Computed values

With r2SCAN-D4/SMD//B3LYP-D4, we obtain for Si-N bond breaking by acid hydrolysis (H₃O⁺, aqueous) in the SiF₃-NHBH₂ cluster model of SiBN (plus 3 explicit H2O, etchant conc. 1 M, proceeding associatively) (remark: this method missed its lab check; probably too high, as the hydronium must stay beside the bond) a Gibbs energy of the third intermediate relative to the separated reactants (adduct, 25 °C) of 42.9 kJ/mol, a Gibbs energy of the fourth transition state relative to the separated reactants (Si-N breaks and H transfer, 25 °C) of 75.6 kJ/mol and a Gibbs energy of the product complex relative to the separated reactants (25 °C) of -5.5 kJ/mol.
Calculations on Si-O bond rupture in the Si(CF₃)(OH)₂-OSiH₃ model cluster by H₃PO₄-assisted water attack in aqueous solution, representing a low-k film or a silane monolayer (plus 3 explicit H2O, etchant conc. 1 M, proceeding associatively) with ωB97M-V/C-PCM//B3LYP-D4 (remark: this method missed its lab check) yield a Gibbs energy of the third intermediate relative to the separated reactants (adduct, 25 °C) of 50.9 kJ/mol, a Gibbs energy of the fourth transition state relative to the separated reactants (Si-O breaks, 25 °C) of 50.6 kJ/mol and a Gibbs energy of the product complex relative to the separated reactants (25 °C) of 30.4 kJ/mol.